tetragonal Fe<sub>5</sub>Co<sub>4</sub>Ni (#83) / BLYP (remark: doubtful: it includes the strain energy of another functional's geometry) / formation energy: 0.00 eV per atom